| compound | case | theory | remark | quadrupole coupling C_Q of ⁷¹Ga [MHz] | field-gradient asymmetry η |
|---|---|---|---|---|---|
| non-crystalline InGaZnO4 | Ga atom (neighbours O at 1.84, 1.85 and 1.87 Å; H at 1.57 Å; nearest metal Zn at 2.96 Å; 1.57 Å from the defect) at an O vacancy holding one H (charge +1; as H on metal; the missing O was bonded to 1 In, 1 Ga and 2 Zn; nearest metals Ga at 1.9 Å, In at 2.3 Å, Zn at 2.6 Å, Zn at 3.1 Å and In at 3.6 Å) | r2SCAN | such values missed their lab check; a learned potential made the glass; includes a lasting rearrangement of the glass | -19.7 | 0.61 |